DFT results

formula  space group  system  method  remark  result
amorphous InGaZnO_x (In/Ga/Zn molar ratio 2/1/2)  -  In atom (bonded to 6 O; 2.97 Å from the defect) at interstitial H (charge -1; as H on metal; nearest metals In at 1.8 Å, In at 2.0 Å, In at 3.0 Å, Ga at 3.0 Å and Zn at 3.2 Å)  r²SCAN  not checked against measurements; a learned potential made the glass; usually not the lowest form at this charge; without the cell's charged background, about 0.2 eV higher per unit of positive charge; with the core hole its sign may differ  initial-state In 1s binding-energy shift (relative to its element's mean in the defect-free film) -0.53 eV; initial-state In 1s binding-energy shift (relative to the same atom without the defect) -0.03 eV
amorphous InGaZnO4 (cooled at 270 K/ps)  -  In atom (neighbours O at 2.07, 2.07, 2.13, 2.36 and 2.38 Å; nearest metal Ga at 2.96 Å), defect-free, quenched sample 7  r²SCAN  not checked against measurements; a learned potential made the glass  initial-state In 1s binding-energy shift (relative to its element's mean in the defect-free film) 0.36 eV
reactant complex of the gas-phase ligand exchange Rh(Me-amd)(CO)2 + BH3 → RhH(CO)2 + BH2N(C(CH3)(NCH3))(CH3)  -  singlet; Me-amd: N,N'-dimethylacetamidinate  ωB97M-V//ωB97X-D3(BJ)  not checked against measurements  enthalpy at 298 K relative to the separated reactants -119.5 kJ/mol
single gas-phase pair of neutral Al and Hf atoms  -  lowest electronic state found, relative to the separate atoms  scalar-relativistic PBE0  not checked against measurements; lacks spin-orbit coupling, which matters here  interaction energy (0.9 Å apart) 173.8 eV; interaction energy (1 Å apart) 114.1 eV; interaction energy (1.1 Å apart) 75.06 eV; interaction energy (1.2 Å apart) 49.19 eV; interaction energy (1.3 Å apart) 32.24 eV; interaction energy (1.4 Å apart) 21.24 eV
In₂PdLi  Fm3̄m, No. 225  (111) top surface, current along [10-1], single crystal with fully diffuse surfaces  r2SCAN + a Boltzmann size-effect model  not checked against measurements; its bulk resistivity comes from a calculation that missed its lab check  square-wire resistivity at 295 K (5 nm wide) 36.6 μΩ cm; square-wire resistivity at 295 K (10 nm wide) 22.9 μΩ cm; square-wire resistivity at 295 K (20 nm wide) 16.0 μΩ cm
amorphous InGaZnO_x (In/Ga/Zn molar ratio 5/1/3)  -  In atom (neighbours O at 2.06, 2.15, 2.18 and 2.26 Å; H at 1.94 Å; nearest metal Ga at 2.95 Å; 1.94 Å from the defect) at an O vacancy holding two H (charge 0; as two H on metals; the missing O was bonded to 2 In and 1 Zn; nearest metals In at 2.1 Å, In at 2.1 Å, Zn at 2.2 Å, In at 3.2 Å and Zn at 3.2 Å)  r²SCAN  not checked against measurements; a learned potential made the glass; with the core hole its sign may differ  initial-state In 1s binding-energy shift (relative to its element's mean in the defect-free film) 0.80 eV; initial-state In 1s binding-energy shift (relative to the same atom without the defect) 0.30 eV
Si dangling bond back-bonded to two O atoms and one Si atom near the SiO₂/Si₀.₇₅Ge₀.₂₅(110) interface (Si₀.₇₅Ge₀.₂₅ strained to Si)  -  1.4 Å into the amorphous SiO2 from interface 1, total charge 0, reaction: Si-H + HF → Si-F + H2  HISS  one path at one site in one model; not checked against measurements  forward barrier 1.66 eV
HfO2  Pca21  Re on Hf's site  HSE  -  highest stable charge 3 e; lowest stable charge -3 e
amorphous Al2O3 with 7.2 OH per nm²  -  reaction OH* + EtOH → OEt* + H2O (EtOH = ethanol), 1.11 nm² cell  rev-vdW-DF2//r2SCAN+rVV10  not checked against measurements; one patch of a glass that a learned potential made; the slab has a lower form  reaction energy (from the separated reactants to the adsorbed products) -0.46 eV; reaction energy (from the separated reactants to the separated products) -0.05 eV; desorption energy of the gaseous product 0.41 eV
gaseous AlC4Cl2H10N in the saturated vapor over solid Al2(NHtBu)2Cl4  -  molecular crystal, space group P21/c, 2 formula units per primitive cell, hypothetical packing copied from the Ga analogue  r2SCAN-D4//rev-vdW-DF2  the same calculation in rev-vdW-DF2 missed its lab check on differences between like compounds; melting and decomposition are ignored; this method overstates metal-organics' vapor pressures, on average over tenfold; a very soft mode may overstate the entropy and pressure  mole fraction (at the temperature where the vapor pressure is 1 Torr) 2.4e-14
InAs (F-43m) with Zn on 6.25% of the In sites (1.1×10²¹ cm⁻³)  -  periodic array of neutral dopants, at the undoped r2SCAN+rVV10 lattice, no spin-orbit coupling  LAK on r2SCAN geometries  the same calculation in HSE06 missed its lab check  calculated change in the band gap on doping (between the host-like band edges) -0.010 eV
gas-phase reaction MoOF4 + Si(O)(OSiH3)2 → MoO(OSiF(OSiH3)2)F3  -  second reactant: a molecular model of a silanone, which is an Si=O; surface modeled: silica  PBE0-D3(BJ)//ωB97X-D3(BJ)  not checked against measurements; the new group bends back onto the metal, which a surface may not allow  reaction enthalpy at 298 K -342.4 kJ/mol
the gas-phase dissociative electron attachment e⁻ + NHEt → NEt⁻ + H  -  parent molecule: ethylaminyl radical  PBE0-D3(BJ)//ωB97X-D3(BJ)  not checked against measurements  thermochemical threshold energy at 0 K 3.36 eV
bare NiSi(010), in the setting Pnma, whose b is the shortest axis  -  C atom (in C10H10Ru; bonded to H and 2 C, and to Si of the surface) of reacted RuCp2 (rearranged), coverage 0.89 per nm²  r2SCAN ΔSCF on r2SCAN+rVV10 geometries  not checked against measurements; the thin slab distorts; the surface is metastable, as it has a lower form; other products may be lower  core-level C 1s binding-energy shift (relative to C bonded to H, 2 C and Ru in gaseous RuCp2, after adding the adsorbate-free surface's work function) -0.90 eV; initial-state part of the C 1s shift (relative to C bonded to H, 2 C and Ru in gaseous RuCp2, after adding the adsorbate-free surface's work function) 1.16 eV; final-state (screening) part of the C 1s shift (relative to C bonded to H, 2 C and Ru in gaseous RuCp2, after adding the adsorbate-free surface's work function) -2.06 eV
Ir(111) with one fcc-bound O atom per four top-layer Ir atoms (2×2 periodicity)  -  C atom (in C2H5Ga; bonded to 2 H, C and Ga) of reacted GaEt3 (split into C2H5Ga (on Ir and O), C2H5 (on O) and C2H5 (on Ir)), coverage 0.98 per nm²  PBEsol ΔSCF on r2SCAN+rVV10 geometries  not checked against measurements; other products may be lower  core-level C 1s binding-energy shift (relative to C bonded to 2 H, C and Ga in gaseous GaEt3, after adding the adsorbate-free surface's work function) -0.24 eV
AlIn₃As₄  P4̄3m, No. 215  point defect F_As, an ordered alloy  DD-RSH-CAM  -  distance from the F atom to its nearest neighbour, Al (charge +2) 1.70 Å; displacement of the F atom from the lattice site (charge +2) 0.73 Å; distance from the F atom to its nearest neighbour, Al (charge 0) 1.71 Å; displacement of the F atom from the lattice site (charge 0) 1.15 Å